DFT results

Pd$_6$SnTi$_5$ (#71) / r2SCAN / mean Bader charge (Ti) 1.28 e / mean Bader charge (Pd) -1.09 e / mean Bader charge (Sn) 0.12 e
Sr3PbH2 (Cmcm) / r2SCAN+rVV10 / mean Bader charge (Sr) 1.35 e / mean Bader charge (Pb) -2.46 e / mean Bader charge (H) -0.79 e
BaH$_2$P$_2$O$_6$·2H$_2$O (#20) / r2SCAN / mean Bader charge (Ba) 1.73 e / mean Bader charge (H) 0.63 e / mean Bader charge (P) 3.03 e / mean Bader charge (O) -1.45 e
AsCoO$_4$ (#74) / r2SCAN+U / mean Bader charge (Co) 1.50 e / mean Bader charge (As) 2.75 e / mean Bader charge (O) -1.06 e
AlNi$_3$ (#59) / r2SCAN / mean Bader charge (Ni) -0.67 e / mean Bader charge (Al) 2.02 e
Ag$_2$GeS$_4$Sn (#40) / r2SCAN / mean Bader charge (Ag) 0.41 e / mean Bader charge (Sn) 1.12 e / mean Bader charge (Ge) 1.41 e / mean Bader charge (S) -0.84 e
IrLa (#63) / r2SCAN / mean Bader charge (La) 1.41 e / mean Bader charge (Ir) -1.41 e
CrLi$_2$O$_8$V$_3$ (#15) / r2SCAN+U / mean Bader charge (Li) 0.90 e / mean Bader charge (Cr) 1.84 e / mean Bader charge (V) 2.11 e / mean Bader charge (O) -1.25 e
TlCaTiCl6 (C2/c) / r2SCAN+U+rVV10 / mean Bader charge (Tl) 0.80 e / mean Bader charge (Ca) 1.60 e / mean Bader charge (Ti) 1.94 e / mean Bader charge (Cl) -0.72 e
SiSr$_2$Zn$_3$ (#69) / r2SCAN / mean Bader charge (Sr) 1.36 e / mean Bader charge (Zn) -0.53 e / mean Bader charge (Si) -1.15 e
orthorhombic ClNaO$_4$ / r2SCAN / mean Bader charge (Na) 0.92 e / mean Bader charge (Cl) 3.38 e / mean Bader charge (O) -1.08 e
Sc2Hf2Co3 (R-3m) / r2SCAN / mean Bader charge (Sc) 1.44 e / mean Bader charge (Hf) 1.17 e / mean Bader charge (Co) -1.74 e
Rh$_6$TiZr$_5$ (#12) / r2SCAN / mean Bader charge (Zr) 1.61 e / mean Bader charge (Ti) 1.48 e / mean Bader charge (Rh) -1.59 e
CsO$_7$P$_2$Yb (#14) / r2SCAN / mean Bader charge (Cs) 0.91 e / mean Bader charge (Yb) 2.30 e / mean Bader charge (P) 3.88 e / mean Bader charge (O) -1.57 e
VRh2Cu (Pmmn) / r2SCAN / mean Bader charge (V) 1.27 e / mean Bader charge (Rh) -0.64 e / mean Bader charge (Cu) 0.01 e
Al$_2$Cu$_2$PdRhTi$_2$ (#115) / r2SCAN / mean Bader charge (Ti) 1.44 e / mean Bader charge (Rh) -2.26 e / mean Bader charge (Pd) -1.99 e / mean Bader charge (Cu) -0.80 e / mean Bader charge (Al) 1.48 e
Ca$_2$Ge$_3$MnNi$_4$ (#115) / r2SCAN / mean Bader charge (Ca) 1.39 e / mean Bader charge (Mn) 0.51 e / mean Bader charge (Ni) -0.51 e / mean Bader charge (Ge) -0.42 e
Br$_6$InK$_5$ (#12) / r2SCAN+rVV10 / mean Bader charge (K) 0.84 e / mean Bader charge (In) 0.71 e / mean Bader charge (Br) -0.82 e
RbMgMnCl6 (C2) / r2SCAN+U+rVV10 / mean Bader charge (Rb) 0.89 e / mean Bader charge (Mg) 1.74 e / mean Bader charge (Mn) 1.62 e / mean Bader charge (Cl) -0.71 e
Ba4US6 (R-3c) / r2SCAN+rVV10 / mean Bader charge (Ba) 1.48 e / mean Bader charge (U) 2.05 e / mean Bader charge (S) -1.33 e
NiPt$_3$ (#62) / r2SCAN / mean Bader charge (Ni) 0.53 e / mean Bader charge (Pt) -0.18 e
BaIrSb2 (Cmcm) / r2SCAN+rVV10 / mean Bader charge (Ba) 1.27 e / mean Bader charge (Ir) -1.09 e / mean Bader charge (Sb) -0.09 e
Mg2Ag5Au5 (C2/m) / r2SCAN / mean Bader charge (Mg) 1.61 e / mean Bader charge (Ag) -0.09 e / mean Bader charge (Au) -0.56 e
BaAu2Si2 (Fddd) / r2SCAN / mean Bader charge (Ba) 1.36 e / mean Bader charge (Au) -1.05 e / mean Bader charge (Si) 0.36 e